First-principles data

zinc-blende Al0.75Sc0.25N co-doped with 2.08% Ca on the cation sublattice and 2.08% O on the anion sublattice, stress-free, one quasi-random Al35Sc12CaN47O cell by r²SCAN+rVV10 (remark: not checked against measurements) → a 4.505 Å
(0001)-oriented α-Al2O3 with its surface hydroxylated to 15.3 bridging OH per nm², C atom (in a molecule with no bond to the surface; bonded to 2 H and 2 C; one of 2 alike) of intact adsorbed trimethyl(pyrrolidino)silane, coverage 0.73 per nm² by HSE06 ΔSCF on r²SCAN+rVV10 geometries (remark: not checked against measurements) → core-level C 1s binding-energy shift (relative to C bonded to 2 H and 2 C in gaseous SiMe3(NC4H8)) -0.90 eV
bare (110)-oriented Mo, band of the rock of NH2 bonded to two Mo (one mode per cell) at the reacting site after the step NH3 → NH2* + H* (NH3 dissociates at a bond to H), 1.1 nm² cell by rev-vdW-DF2 (remark: not checked against measurements; the product may have lower forms) → integrated IR absorption intensity per cell, polarised along the surface normal 0.0 km/mol
uncoated RuAl(110) substrate, ordered monolayer of the phosphonic acid C4H11O3P (R-PO(OH)2 → RPO3H* + ½ H2, R = butyl), 3.99 molecules per nm², 1 per cell by rev-vdW-DF2 (remark: this kind of calculation missed its lab check; r2SCAN+rVV10's magnetism here may be an artefact) → SAM thickness (uncoated surface's top atom to molecules' top atom, H atoms excluded) 6.8 Å